Calculated properties

HfSiO4 (I41/amd), N on O's site next to a vacancy of O, charge +2, spin 1/2, about Cs symmetry, nucleus: O with 1 Si at 1.63 Å and 2 Hf at 2.09 to 2.35 Å, 2.91 Å from the atom with the most spin, mean of 2 alike; HSE06 hybrid DFT; principal ¹⁷O hyperfine value (smallest in size) -2.57 MHz; principal ¹⁷O hyperfine value (middle in size) -2.66 MHz; principal ¹⁷O hyperfine value (largest in size) -10.3 MHz; core-polarization part of the isotropic ¹⁷O hyperfine coupling 1.86 MHz